Computed values

[transition-state theory on rev-vdW-DF2//r2SCAN+rVV10] non-crystalline TiO₂ with 4.1 surface OH groups per square nanometer, tricarbonyl(trimethylenemethane)ruthenium adsorbed on a full inhibitor layer of trimethoxy(propyl)silane (bound by Si(nPr)(OMe)3 + H* → SiC5H13O2* + CH4O; 2.0 per nm²), 1.46 nm² cell (remark: not checked against measurements; one patch of a glass that a learned potential made; with estimated vibrations): Arrhenius desorption activation energy of the intact molecule at 250 °C = 0.47 eV, log10 k_des (k_des in s⁻¹) for desorption of the intact molecule at 150 °C = 11.9, log10 k_des (k_des in s⁻¹) for desorption of the intact molecule at 250 °C = 13.0
[ωB97M-V//r2SCAN+rVV10] hydroxylated β-Ga₂O₃(010) with 5.8 terminal and 5.8 bridging OH/nm², reaction O-H* + O-GaEt2* → (O)2GaEt* + C2H6 (later ligand exchange; following O-H* + GaEt3 → O-GaEt2* + C2H6; the grafted Ga is bonded to one O and one OH of the surface), 1.37 nm² cell (remark: r2SCAN+rVV10 missed its lab check on barriers): ΔE‡ = 0.84 eV, reverse barrier from the adsorbed products = 1.44 eV
[r²SCAN] Al- and Nb-codoped o-HfO₂ (Pca2₁), Al at 3.12% and Nb at 3.12% of the cation sublattice, stress-free, one quasi-random Hf30AlNbO64 cell, uniform polarization reversal with the polar and spacer layers swapping roles (remark: not checked against measurements): ferroelectric switching barrier = 41.5 meV per formula unit, energy difference between the reversed and initial states at fixed dopant positions = -2.1 meV per formula unit, ½ΔP on switching, c-axis component = 49.4 μC/cm²
[HSE06] monoclinic HfO2 [P21/c], In on Hf's site next to a vacancy of O, on the O site with 3 Hf neighbours at a mean 2.08 Å, net spin 0 μB at charge +1 and 1 μB at charge 0 (remark: one charge is never the lowest (negative U); the host also self-traps holes; such barriers missed their lab check, and real ones can be far lower): classical barrier for hole capture at charge state 0 (configuration-coordinate diagram) = 1.24 eV, non-radiative hole-capture barrier by Marcus theory, starting from charge state 0 = 1.03 eV
[HSE06 (relaxed in HSE06) + transition-state theory with r2SCAN prefactors] an O vacancy in amorphous In-Ga-Zn oxide (In:Ga:Zn = 2:3:1), 174-atom sample no. 2 (remark: a learned potential made the glass; not checked against measurements; corrected for the glass's own relaxation): diffusion activation energy of the defect (charge state +2, 100–400 °C) = 1.87 eV, log10 D0 (cm²/s), q = +2, 100–400 °C = -1.2
[PBEsol ΔSCF on r2SCAN+rVV10 geometries] bare m-ZrO₂(1̄11) surface, Cl atom (in Cl3Hf; bonded to Hf, and to Zr of the surface; Cl-Hf 2.49 Å, Cl-surface Zr 2.81 Å) of the adsorbed product of the step HfCl4 → HfCl3* + Cl*, coverage 0.75 per nm² (remark: not checked against measurements; the product may have lower forms): Cl 2p3/2 binding energy minus that of Cl bonded to Hf in gaseous HfCl₄ = -1.92 eV
[rev-vdW-DF2] loss of one H atom from adsorbed CH₃CCHC to the surface, forming CH₂CCHC* and H*, on Al-terminated CuAl₂(001) (θ phase) (remark: not checked against measurements; the surface itself rearranges): reaction energy at infinite separation of the adsorbed species = 0.55 eV
[optB88-vdW//rev-vdW-DF2] reaction Ni(CO)* → Ni* + CO* on Ni-terminated δ-Ni2Si(100) (axes b < a < c) (remark: this method puts whole depositions too far uphill): reaction energy at infinite separation of the adsorbed species = 0.04 eV
[ωB97M-V/SMD//B3LYP-D4 with no outer waters] aqueous conversion of [Bi(C2H5NO2)(OH)(H2O)3]²⁺ (distorted pentagonal pyramidal, singlet, ligand bound by 2 carboxyl O, protonated at amine N) to [Bi(C2H4NO2)(H2O)5]²⁺ (pentagonal bipyramidal, singlet, ligand bound by 1 amine N and 1 carboxyl O), balanced by liquid water; ligand, in any protonation state: glycinate (remark: not checked against measurements): ΔG° at 25 °C = 10.5 kJ/mol
[HSE06+rVV10 on r2SCAN+rVV10 geometries] one Zr atom on free-standing pristine monolayer GaS (remark: the same calculation in r2SCAN+rVV10 missed its lab check; the atom pulls one of the sheet's from its place): ΔETS for atom permeation, referenced to the gas-phase atom = -2.38 eV
[LAK on r2SCAN geometries] amorphous Ga-Zn oxide (Ga:Zn = 5:1), Ga atom (bonded to 5 O at 1.88 to 2.11 Å), defect-free, quenched sample 1 (remark: such values missed their lab check; a learned potential made the glass): ⁷¹Ga QCC (C_Q) = -11.0 MHz
[r2SCAN+rVV10] Si0.5Ge0.5(100), with OH on each dimer's Si and H on its Ge, on alternate sides of the row, etch step (*Ge)(*GeH)(*Si)Si(OH) + H2O(g) + H2O(g) → (*Ge)(*GeH)Si(OH)2 + *SiH + H2O(g) (H2O breaking the Si-Si back bond, with a second H2O as the proton's relay), at the Si that starts bonded to O at 1.66, Si at 2.36, Ge at 2.40 and Ge at 2.47 Å, whose 2.36 Å bond breaks, 1.22 nm² cell (remark: this method missed its lab check on barriers; one random arrangement of the alloy): E(TS) − E(adsorbed reactants) = 1.73 eV, ETS (relative to separated reactants) = 0.36 eV, reverse barrier from the adsorbed products = 1.49 eV
[B2GP-PLYP-D3(BJ)//ωB97X-D3(BJ)] gas-phase ion-pair formation e⁻ + MgCl(OSiMe3) → MgCl⁻ + OSiMe3⁺ (rearranged) + e⁻ (remark: not checked against measurements): thermodynamic threshold (T = 0 K) = 9.40 eV
[a collision-limit estimate on ωB97M-V//PBE0-D3(BJ)] the gas-phase reaction Zr(CH2tBu)Cl3 → ZrCl3 + CH2tBu (remark: not checked against measurements): log10 of an upper bound on the high-pressure rate constant in s⁻¹ at 200 °C = -11.5, log10 of an upper bound on the high-pressure rate constant in s⁻¹ at 300 °C = -6.0, log10 of an upper bound on the high-pressure rate constant in s⁻¹ at 400 °C = -2.2
[transition-state theory on rev-vdW-DF2//r2SCAN+rVV10] non-crystalline SiO₂ with 4.1 surface OH groups per square nanometer, trichloro(cyclopentadienyl)hafnium adsorbed on a full inhibitor layer of bis(dimethylamino)dimethylsilane (bound by SiMe2(NMe2)2 + H* → SiC4H12N* + C2H7N; 2.1 per nm²), less one molecule per cell,, 1.45 nm² cell (remark: not checked against measurements; one patch of a glass that a learned potential made; the reference layer relaxed to a lower form; the slab has a lower form; with estimated vibrations): Arrhenius desorption activation energy of the intact molecule at 250 °C = 0.55 eV, log10 k_des (k_des in s⁻¹) for desorption of the intact molecule at 150 °C = 11.2, log10 k_des (k_des in s⁻¹) for desorption of the intact molecule at 250 °C = 12.4
[ωB97X-D3(BJ)] gas-phase silylation TS for WBr₅ + Si₂H₆ → W(SiH₃)Br₄ + SiH₃Br, doublet path: r(W–Br) for the bond being broken = 2.50 Å, MBO of the breaking W–Br bond = 0.88, breaking Si–Si bond length = 2.86 Å, MBO of the breaking Si–Si bond = 0.22, distance between the W and Si atoms of the bond being made = 2.64 Å, Mayer bond order of the forming W-Si bond = 0.71
[ωB97M-V//PBE0-D3(BJ)] gas-phase reaction SiH3(NSi2H6) + NH3 → SiH3(NH2) + disilazane, NSi2H6: disilylamido (remark: not checked against measurements; the barrier from the reactants' complex may be much higher): ΔH‡ (298 K), one step, relative to separated reactants = 119.2 kJ/mol, one-step Gibbs free energy barrier at 298 K and 1 bar relative to the separated reactants = 165 kJ/mol, one-step Gibbs free energy barrier at 500 K and 1 bar relative to the separated reactants = 196 kJ/mol, one-step Gibbs free energy barrier at 700 K and 1 bar relative to the separated reactants = 227 kJ/mol
[LDA] P42/nmc-phase Hf₀.₅Zr₀.₅O₂ whose cation sites are 12.5% Y and whose O sites are 3.12% vacant, the vacancies compensating the dopant, clamped to the polar phase's (111) plane at -2% biaxial strain, in its own lowest orientation, one quasi-random Hf14Zr14Y4O62 cell (remark: the same calculation in r2SCAN+rVV10 missed its lab check; linear only in small fields; functionals disagree widely): mean static k value at fixed strain = 30.1, zero-frequency out-of-plane permittivity, strain-clamped, with the fourfold axis roughly 55° from the film normal = 34.8, ε_min^S (static, smallest principal value) = 24.8, intermediate principal static κ at fixed strain = 30.1, highest principal static relative permittivity at constant strain = 35.3
[RPBE//rev-vdW-DF2] TaSi2 [P6422], (10-12) surface, outer planes as cut: Ta/Ta/Si/Si at depths of 0.0/0.4/0.5/0.8 Å (remark: not checked against measurements; the surface reconstructs far from this termination): surface energy γ (at mid-range chemical potentials) = 2.53 J m⁻²
[transition-state theory on HSE06-D3(BJ)//r2SCAN+rVV10] chlorine-covered silicon (001)-2×1 surface containing rebonded SB steps, reaction SiH3(g) + Cl* → SiH3Cl(g) (abstraction by a radical) at a surface Si atom that is rebonded to a step, 4.73 nm² cell (remark: r2SCAN+rVV10 missed its lab check on barriers; a barrierless path may exist; its electronic state is in doubt): log10 of the gas-surface reaction rate in s⁻¹ per free site at a reactant gas pressure of 1 Torr and 1000 °C = 4.6
[PBEsol] single Cl adatom on the Pt(111) surface (remark: not checked against measurements): energy of adsorption from the free atom (negative for stable adsorption) = -3.073 eV
[r²SCAN] Sc at the Σ3 (111)[1-10] symmetric tilt grain boundary in bcc Mo, substituting for Mo 3.8 Å from the boundary plane, one solute atom per 0.69 nm² (remark: this method missed its lab check): energy change on moving the solute from a substitutional site in bulk Mo to the segregation site = 0.25 eV
[r²SCAN] indium zinc oxide (amorphous, 1 In per 3 Zn), O atom (bonded to 1 In and 3 Zn; 2.56 Å from the defect) at interstitial H (charge +1; as a hydroxyl; nearest metals Zn at 2.2 Å, Zn at 2.3 Å, In at 2.7 Å, In at 2.8 Å and Zn at 2.9 Å) (remark: such values missed their lab check; a learned potential made the glass): oxygen-17 quadrupolar coupling C_Q = -2.84 MHz, EFG tensor asymmetry = 0.32
[rev-vdW-DF2] dissociation of adsorbed Al(C₂H₅)₃Br into adsorbed Al(C₂H₅)₃ and an adsorbed Br atom on Al-terminated γ-TiAl(110) (remark: this method puts whole depositions too far uphill): reaction energy at infinite separation of the adsorbed species = -0.11 eV
[PBEsol on HSE06 geometries] wurtzite AlN [P6₃mc], Hᵢ-Nᵢ associate, charge +1, spin 1/2, about C1 symmetry, nucleus: Al with 4 N at 1.84 to 1.88 Å, 1.86 Å from the atom with the most spin (remark: the isotropic part lacks core polarization): a_iso(²⁷Al) = -18.3 MHz, b(²⁷Al) = (A∥ − A_iso)/2 = 0.48 MHz
[PBE0-D3(BJ)//ωB97X-D3(BJ)] the gas-phase dissociation FeCpEt(CO) → FeCp(CO) + C2H5 (remark: not checked against measurements; the double hybrid and the other functionals disagree; a ground state's spin is unsure): BDE(0 K) = 1.44 eV
[ωB97M-V//PBE0-D3(BJ)] gas-phase reaction ZnMeCl → ZnMe + Cl: bond dissociation enthalpy (BDE) at 298 K = 458.8 kJ/mol, reaction Gibbs energy, ΔrG, at T = 298 K and p = 1 bar = 420 kJ/mol, reaction Gibbs energy, ΔrG, at T = 500 K and p = 1 bar = 393 kJ/mol, reaction Gibbs energy, ΔrG, at T = 700 K and p = 1 bar = 366 kJ/mol
[PBE0-D3(BJ)] the gas-phase reaction Mn(EtCp)2 + NH3 → Mn(EtCp)(NH2) + EtCpH (remark: not checked against measurements; the functionals disagree widely; a ground state's spin is unsure): heat of reaction at 298 K (ΔH, negative if exothermic) = 50.5 kJ/mol, ΔrS(298 K, 1 bar) = 105 J/(mol K)
[optB88-vdW//rev-vdW-DF2] adsorbed Mo(NH₃)F₄ on β-phase Mo₂N(001) with a mixed Mo–N termination (remark: the same calculation in rev-vdW-DF2 missed its lab check): ΔEf [Mo(s), HF(g), NH₃(g), H₂(g) reference] = -6.64 eV
[optB88-vdW//rev-vdW-DF2] Ru(C2H4)Cp(CO)2 adsorbed on Ru(0001) (remark: the same calculation in rev-vdW-DF2 missed its lab check): ΔEf [Ru(s), CH₄(g), H₂O(g), H₂(g) reference] = 7.46 eV
[PBEsol on HSE06 geometries] 4H-SiC [P6₃mc], Cᵢ center, 4H polytype, charge +1, spin 1/2, about C1 symmetry, nucleus: C with 4 Si at 1.84 to 1.90 Å, 3.68 Å from the atom with the most spin, mean of 2 alike: A_iso(¹³C) = 16.2 MHz, anisotropic ¹³C HFC A_aniso (A∥ = A_iso + 2A_aniso) = 3.50 MHz, spin density integrated over the atom's Voronoi cell = 0.035 electrons
[r2SCAN+rVV10//rev-vdW-DF2] surface reaction CH₃CH(C)NCHCNC(CH₂)CH₂(ads) + O(ads) → CH₃CH(C)NCHCNC(CH)CH₂(ads) + OH(ads) on Ni(111) (remark: the same calculation in rev-vdW-DF2 missed its lab check; its magnetic state may differ from rev-vdW-DF2's): ΔE‡ from the separately adsorbed reactants = 1.52 eV